Calculated properties

Calculations on orthorhombic Ta3TiCo12 [Immm, orthorhombic] with PET-OMat-S (machine-learned potential) yield a polycrystalline shear wave velocity of 2.954 km s⁻¹ and a θD from elastic constants of 427.8 K.
Calculations on triclinic AgAu3Hg2O8 [P-1, triclinic] with MACE-MPA-0 (machine-learned potential) yield a polycrystalline shear wave velocity of 1.672 km s⁻¹ and a θD from elastic constants of 232.5 K.
With MACE-MPA-0 (machine-learned potential), we obtain for monoclinic SrMgZnAuGa2 [C2/m, monoclinic] a polycrystalline shear wave velocity of 2.033 km s⁻¹ and a θD from elastic constants of 242.1 K.
With DFT-PBEsol, we obtain for orthorhombic LaPd3Sn [Imma, orthorhombic] a polycrystalline shear wave velocity of 1.784 km s⁻¹ and a θD from elastic constants of 220.2 K.